We ran r2SCAN+rVV10 on (NO)(PF5)(PF6) (space group P1) and found that its formation energy from the elements is -2.39 eV/atom.

When CsMgF<sub>3</sub> (space group P6<sub>3</sub>/mmc) is calculated with HSE06, the total magnetic moment per atom is 0.00 Bohr magnetons per atom.